r2SCAN gives Y₂Ru₂Zn₃ in C2/m (remark: metallic, and in good metals electrons carry most of the heat) a bulk modulus divided by modulus of rigidity of 3.25, a vl of 4.42 km s⁻¹, a shear wave velocity of 2.07 km s⁻¹, an average sound speed v_avg of 2.33 km s⁻¹, a ΘD of 261 K and a minimum lattice contribution to the thermal conductivity of 0.67 W m-1 K-1. r2SCAN gives La₆RhO₁₂ in R3̄ a bulk modulus divided by modulus of rigidity of 2.50, a vl of 5.63 km s⁻¹, a shear wave velocity of 2.88 km s⁻¹, an average sound speed v_avg of 3.22 km s⁻¹, a ΘD of 381 K and a minimum lattice contribution to the thermal conductivity of 1.0 W m-1 K-1. r²SCAN+rVV10 gives Ag₂Hg₇P₈I₆ in C2/m a bulk modulus divided by modulus of rigidity of 2.69, a vl of 3.32 km s⁻¹, a shear wave velocity of 1.65 km s⁻¹, an average sound speed v_avg of 1.86 km s⁻¹, a ΘD of 187 K and a minimum lattice contribution to the thermal conductivity of 0.42 W m-1 K-1. r2SCAN predicts that Cu₂FeGeS₄ in I4̄ has a bulk modulus divided by modulus of rigidity of 2.31, a vl of 5.45 km s⁻¹, a shear wave velocity of 2.86 km s⁻¹, an average sound speed v_avg of 3.19 km s⁻¹, a ΘD of 360 K and a minimum lattice contribution to the thermal conductivity of 0.89 W m-1 K-1. r2SCAN gives La₃Ag₂Al₉ in Immm (remark: metallic, and in good metals electrons carry most of the heat) a bulk modulus divided by modulus of rigidity of 1.60, a vl of 5.34 km s⁻¹, a shear wave velocity of 3.12 km s⁻¹, an average sound speed v_avg of 3.46 km s⁻¹, a ΘD of 373 K and a minimum lattice contribution to the thermal conductivity of 0.84 W m-1 K-1. r2SCAN gives Y₂Rh₂Zn in Immm (remark: metallic, and in good metals electrons carry most of the heat) a bulk modulus divided by modulus of rigidity of 3.18, a vl of 4.61 km s⁻¹, a shear wave velocity of 2.17 km s⁻¹, an average sound speed v_avg of 2.44 km s⁻¹, a ΘD of 269 K and a minimum lattice contribution to the thermal conductivity of 0.68 W m-1 K-1. r²SCAN+rVV10 gives Hg₂AsCl₂ in C2/m a bulk modulus divided by modulus of rigidity of 5.17, a vl of 2.85 km s⁻¹, a shear wave velocity of 1.12 km s⁻¹, an average sound speed v_avg of 1.26 km s⁻¹, a ΘD of 128 K and a minimum lattice contribution to the thermal conductivity of 0.33 W m-1 K-1. r²SCAN+rVV10 predicts that NaBaSbS₃ in P2₁/c has a bulk modulus divided by modulus of rigidity of 1.92, a vl of 3.86 km s⁻¹, a shear wave velocity of 2.14 km s⁻¹, an average sound speed v_avg of 2.38 km s⁻¹, a ΘD of 237 K and a minimum lattice contribution to the thermal conductivity of 0.50 W m-1 K-1.